According to r²SCAN, the 11 O atoms (those within 4 Å of the defect) at interstitial H (charge -1; as H on metal; nearest metals Ga at 1.7 Å, In at 1.8 Å, Ga at 2.7 Å, In at 3.1 Å and Ga at 3.3 Å) in indium gallium oxide (amorphous, 1 In per 1 Ga) (remark: not checked against measurements; a learned potential made the glass; usually not the lowest form at this charge; includes a lasting rearrangement of the glass; without the cell's charged background, about 0.2 eV higher per unit of positive charge) has a mean initial-state O 1s core-level shift (CLS) in binding energy vs. the same atoms without the defect of 0.16 eV.

At the PBEsol ΔSCF on r²SCAN+rVV10 geometries level, a Si atom (bonded to 3 H and N; Si-N 1.75 Å; one of 2 alike) of intact adsorbed trisilylamine on fluorinated (-111) surface of monoclinic HfO2 with 18.3 F atoms per nm² (surface coverage 0.76 nm⁻²) (remark: not checked against measurements; the surface is metastable, as it has a lower form; a bond of the surface opens) shows a ΔEB(Si 2p3/2) relative to gaseous SiH3(NSi2H6) (reference Si bound to 3 H and N) of -0.45 eV.

According to ωB97M-V/C-PCM//B3LYP-D4, the aqueous cleavage of the Si-H bond of Si(GeH3)3-H (a cluster model of SiGe) by water (helped by H3PO4) (3 further explicit waters, etchant at 1 mol/L, direct path with no adduct) (remark: this method missed its lab check) has an activation free energy at 25 °C (largest rise from the reactants or any earlier minimum) of 159.5 kJ/mol and a lg(k/s⁻¹) per bond from Eyring theory at 25 °C and c(etchant) = 1 mol/L of -15.2.

At the HSE06 on r²SCAN geometries level, an O atom (bonded to 4 In; 2.88 Å from the defect) at an O vacancy (charge 0; the missing O was bonded to 2 In and 1 Ga; nearest metals Ga at 1.6 Å, In at 1.8 Å, In at 2.5 Å, In at 3.3 Å and In at 3.5 Å) in amorphous In-Ga-Zn oxide (In:Ga:Zn = 4:1:1) (remark: such values missed their lab check; a learned potential made the glass) shows a ¹⁷O quadrupole coupling constant (C_Q) of 1.66 MHz.